Computed values

The removal of one surface atom as TiBr4(g) on initially bare anatase TiO2(001), after adsorbing 10.9 HBr per nm² (1.28 nm² cell) was studied in HSE06//r²SCAN+rVV10 (remark: not checked against measurements; a lower structure may exist; a rebuilt layer, which a real surface needn't reach; an upper bound; the starting surface has a lower form), where its removal energy (at the easiest site found, with any ligands taken from the surface) equals -0.18 eV.
The band of the bend of CH bonded to two C and Ru (mixed with the C-C stretch of CH bonded to two C and Ru; the 4th highest in wavenumber of 6 such; 2 modes per cell) at the reacting site after the step O-H* + RuCp2 → O-Ru(C5H5)* + CpH on hydroxylated monoclinic HfO2(-111), with 2.3 terminal OH and 2.3 bridging OH per nm² (1.3 nm² cell) was studied in r²SCAN+rVV10 (remark: not checked against measurements; the product may have lower forms), where its infrared intensity (per cell, field normal to the surface) equals 0.9 km/mol.
K on W's site in W2C in P-31m was studied in optB86b-vdW on r²SCAN geometries (remark: not checked against measurements), where its solution energy (against bulk K and bulk W) equals 5.13 eV.
Within r2SCAN meta-GGA, a freestanding [0001]-oriented nanowire, 1.07 nm in diameter, of Ti in P6_3/mmc (24 atoms/cell) is found to have a share of the bulk's bonds lost in the ideal cut (bonds of up to 3.45 Å) of 25 % and a share of undercoordinated atoms in the ideal cut of 75 %.